Simulation summary

With HSE06 + spin-orbit coupling, we obtain for a Zn₀.₁₈₇₅Cd₀.₈₁₂₅S₀.₆₂₅Se₀.₃₇₅/HgₓZn₁₋ₓSe (x = 0.3125) heterostructure, strained to Zn₀.₃₁₂₅Cd₀.₆₈₇₅Se (110) a conduction band offset of the second layer with respect to the first layer of -0.250 eV, a valence band offset of the first layer with respect to the second layer of -0.475 eV, a calculated E_g(first layer) of 1.77 eV and a calculated E_g(second layer) of 1.04 eV.
Calculations on a silicon/Si₁₋ₓGeₓ (x = 0.15625) heterostructure, strained to Ge (001) with HSE06 + spin-orbit coupling yield a conduction band offset of the second layer with respect to the first layer of 0.124 eV, a valence band offset of the first layer with respect to the second layer of -0.0824 eV, a calculated E_g(first layer) of 0.469 eV and a calculated E_g(second layer) of 0.510 eV.
Calculations on Ca0.5Pb0.5Zr0.5Hf0.5O3/KTaO3 on Ca0.5Pb0.5Zr0.5Hf0.5O3(001) with a dielectric-dependent hybrid + spin-orbit coupling (remark: this method failed a lab check: barrier for electrons) yield a conduction band offset of the second layer with respect to the first layer of -1.75 eV.
With HSE06 + spin-orbit coupling, we obtain for an In₀.₅Al₀.₁₈₇₅Ga₀.₃₁₂₅P/Al₀.₈₁₂₅Ga₀.₁₈₇₅As₀.₂₅P₀.₇₅ heterostructure, strained to GaAs (001) a conduction band offset of the second layer with respect to the first layer of -0.378 eV, a valence band offset of the first layer with respect to the second layer of 0.0764 eV, a calculated E_g(first layer) of 2.16 eV and a calculated E_g(second layer) of 1.86 eV.
With HSE06 + spin-orbit coupling, we obtain for an AlₓGa₁₋ₓAs (x = 0.5)/AlₓGa₁₋ₓAs (x = 0.1875) heterostructure, strained to GaAs (001) a conduction band offset of the second layer with respect to the first layer of -0.238 eV, a valence band offset of the first layer with respect to the second layer of -0.184 eV, a calculated E_g(first layer) of 1.96 eV and a calculated E_g(second layer) of 1.53 eV.
Calculations on an YₓBi₁₋ₓScO₃ (x = 0.5)/potassium tantalate heterostructure, strained to KNbO₃ (001) with a dielectric-dependent hybrid + spin-orbit coupling (remark: this method failed a lab check: barrier for electrons) yield a conduction band offset of the second layer with respect to the first layer of -1.38 eV.
Calculations on a MgS₀.₇₅Se₀.₁₂₅Te₀.₁₂₅/CdₓMg₁₋ₓS (x = 0.0625) heterostructure, strained to GaAs (110) with HSE06 + spin-orbit coupling yield a conduction band offset of the second layer with respect to the first layer of -0.0924 eV, a valence band offset of the first layer with respect to the second layer of 1.08 eV, a calculated E_g(first layer) of 3.28 eV and a calculated E_g(second layer) of 4.26 eV.
Calculations on a ZnₓMg₁₋ₓSe (x = 0.75)/Hg₀.₃₁₂₅Mg₀.₆₈₇₅S₀.₉₃₇₅Te₀.₀₆₂₅ heterostructure, strained to GaAs (001) with HSE06 + spin-orbit coupling yield a conduction band offset of the second layer with respect to the first layer of -0.557 eV, a valence band offset of the first layer with respect to the second layer of 0.249 eV, a calculated E_g(first layer) of 2.54 eV and a calculated E_g(second layer) of 2.24 eV.
With HSE06 + spin-orbit coupling, we obtain for In0.6875Ga0.3125As/In0.4375Al0.1875Ga0.375As0.375P0.625 on InP(001) a conduction band offset of the second layer with respect to the first layer of 0.593 eV, a valence band offset of the first layer with respect to the second layer of 0.281 eV, a calculated E_g(first layer) of 0.477 eV and a calculated E_g(second layer) of 1.35 eV.
With HSE06 + spin-orbit coupling, we obtain for a GaAs₁₋ₓPₓ (x = 0.3125)/aluminum arsenide heterostructure, strained to GaAs (001) a conduction band offset of the second layer with respect to the first layer of -0.0804 eV, a valence band offset of the first layer with respect to the second layer of 0.502 eV, a calculated E_g(first layer) of 1.55 eV and a calculated E_g(second layer) of 1.97 eV.
With HSE06 + spin-orbit coupling, we obtain for an InₓAl₁₋ₓP (x = 0.5625)/gallium arsenide heterostructure, strained to In₀.₅₆₂₅Al₀.₄₃₇₅P (110) a conduction band offset of the second layer with respect to the first layer of -0.311 eV, a valence band offset of the first layer with respect to the second layer of -0.742 eV, a calculated E_g(first layer) of 2.20 eV and a calculated E_g(second layer) of 1.15 eV.
With HSE06 + spin-orbit coupling, we obtain for an In₀.₀₆₂₅Al₀.₅Ga₀.₄₃₇₅As/aluminum arsenide heterostructure, strained to GaAs (001) a conduction band offset of the second layer with respect to the first layer of -0.252 eV, a valence band offset of the first layer with respect to the second layer of 0.322 eV, a calculated E_g(first layer) of 1.90 eV and a calculated E_g(second layer) of 1.97 eV.